crystal & symmetry & case & functional & result \\
\hline
Rb$_{5}$AgAs$_{2}$ & #166 & - & PBEsol & elastic constant C$_{13}$ 5.13 GPa; elastic constant C$_{33}$ 40.98 GPa; elastic constant C$_{44}$ 3.56 GPa; Poisson's ratio from the Hill-averaged bulk and shear moduli 0.324; longitudinal sound speed in the polycrystalline material 2.533 km s⁻¹; polycrystalline transverse sound velocity 1.293 km s⁻¹ \\
Sc$_{2}$Zn$_{3}$Si & #69 & neutral V$_\text{Si}$ center, 36-atom cell, from the pure elements & r2SCAN+D3(BJ)-ATM & formation energy 2.41 eV \\